r²SCAN run on amorphous Ga-Zn oxide (Ga:Zn = 1:1), O atom (bonded to 1 Ga and 2 Zn; 3.71 Å from the defect) at interstitial H (charge -1; as H on metal; nearest metals Zn at 1.7 Å, Zn at 1.7 Å, Zn at 3.2 Å, Ga at 3.3 Å and Ga at 3.3 Å) (remark: not checked against measurements; a learned potential made the glass; usually not the lowest form at this charge; without the cell's charged background, about 0.2 eV higher per unit of positive charge; with the core hole its sign may differ) finished: O 1s BE shift (initial state only) vs. mean O BE of the defect-free film = -0.60 eV, O 1s binding energy shift without final-state effects, relative to the same atom in the absence of the defect = -0.18 eV
r²SCAN run on amorphous In-Ga oxide (In:Ga = 1:2), O atom (bonded to 2 In and 1 Ga; 3.98 Å from the defect) at an O vacancy holding one H (charge +1; as H on metal; the missing O was bonded to 2 In and 2 Ga; nearest metals Ga at 1.9 Å, In at 2.1 Å, In at 2.3 Å, Ga at 2.5 Å and Ga at 3.7 Å) (remark: not checked against measurements; a learned potential made the glass; the structure isn't a minimum in HSE06; without the cell's charged background, about 0.2 eV higher per unit of positive charge; with the core hole its sign may differ) finished: O 1s BE shift (initial state only) vs. mean O BE of the defect-free film = -0.48 eV, O 1s binding energy shift without final-state effects, relative to the same atom in the absence of the defect = -0.15 eV
r²SCAN run on indium zinc oxide (amorphous, 1 In per 2 Zn), O atom (bonded to 2 In and 2 Zn; 2.84 Å from the defect) at an O vacancy (charge 0; the missing O was bonded to 2 In and 2 Zn; nearest metals In at 1.5 Å, Zn at 1.9 Å, Zn at 2.4 Å, In at 2.5 Å and Zn at 2.9 Å) (remark: not checked against measurements; a learned potential made the glass; includes a lasting rearrangement of the glass; with the core hole its sign may differ) finished: O 1s BE shift (initial state only) vs. mean O BE of the defect-free film = 0.14 eV, O 1s binding energy shift without final-state effects, relative to the same atom in the absence of the defect = 0.28 eV
r²SCAN run on amorphous InGaZnO4 generated with a cooling rate of 3 K/ps, O atom (bonded to 2 In, 1 Ga and 1 Zn; 2.97 Å from the defect) at interstitial H (charge -1; as a hydroxyl; nearest metals Zn at 2.5 Å, In at 2.6 Å, In at 2.7 Å, In at 2.7 Å and In at 2.7 Å) (remark: not checked against measurements; a learned potential made the glass; metals trap two of the electrons, and in HSE06 such forms are almost never as stable as charge +1; includes a lasting rearrangement of the glass; without the cell's charged background, about 0.2 eV higher per unit of positive charge; with the core hole its sign may differ) finished: O 1s BE shift (initial state only) vs. mean O BE of the defect-free film = 0.21 eV, O 1s binding energy shift without final-state effects, relative to the same atom in the absence of the defect = 0.12 eV
r²SCAN run on amorphous In-Ga oxide (In:Ga = 2:1), O vacancy (charge 0) (remark: not checked against measurements; a learned potential made the glass; with the core hole its sign may differ; some sites may ionize in a larger cell; some sites aren't minima in HSE06; some sites include a lasting rearrangement of the glass) finished: initial-state O 1s binding energy shift (averaged over O atoms within 4 Å of the defect, relative to the same atoms in the defect-free structure, mean of 29 sites) = 0.04 eV, initial-state ΔEB(O 1s) (mean for the defect's O neighbors within 4 Å, referenced to the same atoms in the defect-free cell, lowest of 29 sites) = -0.21 eV, initial-state O 1s core-level shift (CLS) in binding energy, averaged over O within a 4 Å radius of the defect versus the same atoms in the pristine host, highest among 29 defect sites = 0.30 eV, 1σ spread over 29 sites of the initial-state O 1s core-level shift, site-averaged over O atoms within 4 Å of the defect, relative to those atoms without the defect = 0.09 eV
r²SCAN run on gallium zinc oxide (amorphous, 2 Ga per 1 Zn), O atom (bonded to 3 Ga; 2.48 Å from the defect) at an O vacancy (charge 0; the missing O was bonded to 3 Ga; nearest metals Ga at 1.4 Å, Ga at 2.2 Å, Ga at 2.8 Å, Zn at 3.3 Å and Ga at 3.3 Å) (remark: not checked against measurements; a learned potential made the glass; with the core hole its sign may differ) finished: O 1s BE shift (initial state only) vs. mean O BE of the defect-free film = 0.87 eV, O 1s binding energy shift without final-state effects, relative to the same atom in the absence of the defect = 0.50 eV